Computed values

Formula  Space group  Method  Enthalpy of formation [eV/atom]
BaLaZn₂Ga₂  P3̄m1, trigonal  LAK  -0.53
Y₆Al₂O  Fm3̄m, cubic  SCAN+rVV10  -0.91
Sc₄Te₅S  P1̄, triclinic  DFT-HSE06  -1.51
Sr3ZrAl2O9  P-3m1  DFT-r2SCAN  -3.08
FeRh₃AlGa  I4/mmm, tetragonal  PET-OMat-S (machine-learned potential)  -0.61
Ba₄BiSbO₈  Cmmm, orthorhombic  DFT-r2SCAN  -2.41
PdZn₃  P6₃/mmc, hexagonal  OFR2  -0.33
Ta₂PdSi₂  Immm, orthorhombic  MS1  -0.50